Rb$_{2}$PdH$_{4}$ (rubidium palladium hydride) (No. 136) by r2SCAN meta-GGA → elastic shear modulus 7 GPa, E-modulus 17 GPa
HgZn$_{4}$BeTe$_{6}$ (mercury zinc beryllium telluride) (No. 21) by r²SCAN+rVV10 → elastic shear modulus 25 GPa, E-modulus 64 GPa
Lu$_{3}$TaO$_{7}$ (lutetium tantalum oxide) (No. 20) by r2SCAN meta-GGA → elastic shear modulus 91 GPa, E-modulus 230 GPa
Ag$_{3}$Mg$_{2}$La$_{3}$LiAs$_{6}$ (No. 157) by DFT (PBEsol) → elastic shear modulus 33 GPa, E-modulus 85 GPa
LiCuO$_{2}$ (lithium copper oxide) (No. 166) by r²SCAN+U+rVV10 → elastic shear modulus 85 GPa, E-modulus 211 GPa
CsAuTlIn3 (P4/mmm) by r²SCAN+rVV10 → elastic shear modulus 12 GPa, E-modulus 30 GPa
Ni$_{2}$Al$_{5}$Se$_{2}$ (nickel aluminum selenide) (No. 166) by r2SCAN meta-GGA → elastic shear modulus 24 GPa, E-modulus 60 GPa
cubic dizirconium carbide by r2SCAN meta-GGA → elastic shear modulus 73 GPa, E-modulus 185 GPa
Al$_{3}$Zn$_{2}$Sb$_{3}$Te$_{2}$ (No. 5) by r²SCAN+rVV10 → elastic shear modulus 28 GPa, E-modulus 72 GPa
RhPd$_{3}$SnTe (rhodium palladium tin telluride) (No. 31) by r²SCAN+rVV10 → elastic shear modulus 14 GPa, E-modulus 40 GPa
CsSbSe2 (P21/c) by r2SCAN meta-GGA → elastic shear modulus 8 GPa, E-modulus 20 GPa
CsGa$_{3}$Th$_{3}$Te$_{3}$ (cesium gallium thorium telluride) (No. 12) by r²SCAN+rVV10 → elastic shear modulus 24 GPa, E-modulus 60 GPa
CaTaN$_{2}$ (calcium tantalum nitride) (No. 166) by r2SCAN meta-GGA → elastic shear modulus 158 GPa, E-modulus 381 GPa
Ca4Al2Sb2Se3 (C2/m) by r2SCAN meta-GGA → elastic shear modulus 31 GPa, E-modulus 76 GPa
V2TeO7 (P212121) by r2SCAN meta-GGA → elastic shear modulus 13 GPa, E-modulus 30 GPa
LiCuAl intermetallic (No. 156) by DFT (PBEsol) → elastic shear modulus 55 GPa, E-modulus 134 GPa
Sr$_{9}$Bi$_{2}$Te$_{6}$ (strontium bismuth telluride) (No. 164) by r²SCAN+rVV10 → elastic shear modulus 19 GPa, E-modulus 47 GPa
Bi$_{4}$O$_{7}$ (bismuth oxide) (No. 2) by r²SCAN+D4 → elastic shear modulus 43 GPa, E-modulus 110 GPa
Al$_{2}$GaScCa$_{4}$O$_{10}$ (No. 14) by DFT (PBEsol) → elastic shear modulus 67 GPa, E-modulus 171 GPa
Ni$_{3}$PdPt$_{6}$B (nickel palladium platinum boride) (No. 63) by r2SCAN meta-GGA → elastic shear modulus 58 GPa, E-modulus 159 GPa
Sn$_{2}$MgCa$_{2}$Li$_{2}$Te$_{6}$ (No. 160) by r2SCAN meta-GGA → elastic shear modulus 17 GPa, E-modulus 44 GPa
GaTi$_{15}$O$_{32}$ (gallium titanium oxide) (No. 8) by r²SCAN+U → elastic shear modulus 61 GPa, E-modulus 164 GPa
lead monosulfide (PbS) (No. 2) by r²SCAN+rVV10 → elastic shear modulus 14 GPa, E-modulus 37 GPa; vs lab value: PbS (Fm-3m): shear modulus 34.3 GPa (isotropic-solid value); PbS (rock salt, Fm-3m): Young's modulus 70.2 GPa (ultrasonic sound velocity)
MgAu$_{2}$InSn$_{2}$ intermetallic (No. 115) by r2SCAN meta-GGA → elastic shear modulus 28 GPa, E-modulus 75 GPa
PbGa3Te3I2 (P3m1) by r²SCAN+rVV10 → elastic shear modulus 13 GPa, E-modulus 33 GPa
LuScMg$_{4}$Rh$_{4}$ intermetallic (No. 38) by r2SCAN meta-GGA → elastic shear modulus 33 GPa, E-modulus 90 GPa
tungsten sulfide selenide (WSeS) (No. 164) by r²SCAN+rVV10 → elastic shear modulus 34 GPa, E-modulus 85 GPa
KY$_{2}$AgO$_{5}$ (potassium yttrium silver oxide) (No. 127) by r2SCAN meta-GGA → elastic shear modulus 56 GPa, E-modulus 147 GPa
Co$_{12}$Zn$_{3}$InN$_{3}$ (cobalt zinc indium nitride) (No. 38) by r2SCAN meta-GGA → elastic shear modulus 94 GPa, E-modulus 243 GPa
Ga3BAs4 (Pmn21) by r2SCAN meta-GGA → elastic shear modulus 60 GPa, E-modulus 145 GPa
BaCu$_{2}$O$_{4}$ (barium copper oxide) (No. 12) by r2SCAN meta-GGA → elastic shear modulus 26 GPa, E-modulus 68 GPa
PbCu$_{2}$O$_{2}$ (lead copper oxide) (No. 15) by DFT (PBEsol) → elastic shear modulus 19 GPa, E-modulus 51 GPa